DFT results

When NpRbS2 (space group R-3m) is calculated with r2SCAN+rVV10, the ΔE_hull is 0.0 meV/atom, the atomisation energy per atom is 4.90 eV/atom, the ρ_calc is 5.60 g cm⁻³ and the ΔHf (incl. SOC) is -1.875 eV/atom.